Calculated properties

When a nearest-neighbor V_{O}–In_{Hf} pair in m-HfO2 (O site, CN = 3 (Hf), d_avg = 2.08 Å, M = 1 μB (q = 0), 0 μB (q = -1)) is calculated with HISS (remark: one charge is never the lowest (negative U); one vibration describes it poorly; the host also self-traps holes; such values missed their lab check), the emission FWHM at 0 K for hole capture in charge state -1 is 0.47 eV.